First-principles data

rhombohedral ordered Mg0.5Zn0.5O (space group R-3m); LDA; computed energy band gap 1.90 eV [experimental value: Mg0.5Zn0.5O (alloy): band gap 4.5 eV (film)]
orthorhombic ordered TiSi0.75Ge0.25 (space group Fmmm); GGA-PBE; length of lattice vector a 7.311 Å; lattice constant b 7.612 Å; cell parameter along the c axis 8.630 Å
(110) tetragonal SrN2 surface (space group I4/mmm), 13.6 Å thick film; GGA-PBE; surface energy γ 0.35 J m-2
rhombohedral Zr6CN3 (space group R3), N-site S (S_N) (site 1 of 3), 1 of 9 replaced; GGA-PBE; length of lattice vector a 5.734 Å; cell parameter along the c axis 15.98 Å; ⟨d⟩ from the doped site to its 6 NNs 2.471 Å; per-atom volume change ΔV/V_0 2.753 %
ZrFe6Si5Ge (space group P-6m2); LDA (remark: not the ground state; doubtful: it includes the strain energy of another functional's geometry); ΔH_mix relative to ZrFe6Ge6 (P6/mmm) and ZrFe6Si6 (P6/mmm) 8.015 meV/atom
ZrSi3O8 (space group Cmmm), (010) surface, 9.5 Å film; GGA-PBEsol; mean NN distance 1.775 Å; slab thickness between the outermost nuclei 8.567 Å; shortest interatomic distance d_min 1.675 Å
(11-20) rhombohedral InAlPAs surface (space group R3m), 4.1 Å thick film; HSE06@PBE; computed smallest direct gap 2.719 eV
rhombohedral CdHfO3 (space group R3c); GGA-PBEsol; V/N 12.7 A^3/atom
hexagonal Cu3Zn (space group P-6m2); PET-OMAD-S (machine-learned potential); V/N 11.9 A^3/atom
(11-20) hcp Y surface, 9.0 Å thick film; GGA-PBEsol; work function 3.04 eV [experimental value: Y (hcp, P63/mmc): work function 3.1 eV (polycrystal)]
trigonal CaZn2Sb2 (space group P-3m1), Zn-site Ga (Ga_Zn), 1 of 12 replaced; GGA-PBE; substitution energy E_sub 0.51 eV
monoclinic In3PAsSb (space group Cm); r²SCAN; length of lattice vector a 14.51 Å; lattice constant b 4.376 Å; cell parameter along the c axis 6.180 Å; D_calc 5.352 g/cm³; mean NN distance 2.622 Å; lattice angle β of the conventional cell 115.2 °
trigonal ordered GaP0.75As0.25 (space group P3m1), As-site Ge (Ge_As), 1 of 4 replaced; LDA (remark: doubtful); total spin magnetic moment of the cell 0.031 μ_B; largest local magnetic moment (spin contribution) 0.003 μ_B
tetragonal Mo3B2 (space group P4/mbm), neutral vacancy on the Mo sublattice (V_Mo) (12-fold site), supercell size: 30 atoms, chemical potential limit: Mo-rich; r²SCAN (remark: doubtful: it includes the strain energy of another functional's geometry); ΔE_f 1.42 eV
monoclinic W2MoS3Se3 (space group Cm), ultrathin sheet, 1L; PBE+D3(BJ); cleaving energy 0.55 J m-2
Pt2SSe2Te, Pt-site In (In_Pt) (next to 3 Se and 3 Te) in a sheet, 1 of 8 replaced; PET-OMAD-S (machine-learned potential) (remark: doubtful: it includes the strain energy of another functional's geometry); substitution energy E_sub 0.44 eV
monoclinic ordered Ga0.5Al1.5O3 (space group Cm), O-site F (F_O) (site 1 of 6), 1 of 18 replaced; r2SCAN+D3(BJ) (remark: doubtful: it includes the strain energy of another functional's geometry); substitution energy E_sub 2.56 eV
Bi2Sb2S3Te3, Sb-site Ti (Ti_Sb) (6-fold site) in a sheet, 1 of 4 replaced; WC (remark: doubtful); electron affinity (EA) 4.87 eV
Ga2AlP3 (space group Imm2), (100) surface, 7.7 Å film; GGA-PBEsol; mean NN distance 2.332 Å; slab thickness between the outermost nuclei 6.229 Å; shortest interatomic distance d_min 2.319 Å
PdSe2 (space group Pa-3), (010) surface, 6.3 Å film; GGA-PBE; mean NN distance 2.490 Å; slab thickness between the outermost nuclei 4.835 Å; shortest interatomic distance d_min 2.460 Å
(11-20) trigonal NbTaC surface (space group P3m1), 7.8 Å thick film; GGA-PBE; electronic density of states near the Fermi level (within about 0.2 eV) 0.635 states/eV per atom
ScInO3 (space group R-3); GGA-PBE; hole effective mass m_h* harmonically averaged over directions 1.894 m_e
trigonal ordered In0.5Ga0.5S (space group P3m1), ultrathin sheet, 1L; PBE+D3(BJ); heat of formation -0.59 eV per atom
(11-20) trigonal TiSiC2 surface (space group P3m1), 6.5 Å thick film; HSEsol; electron affinity (EA) 3.08 eV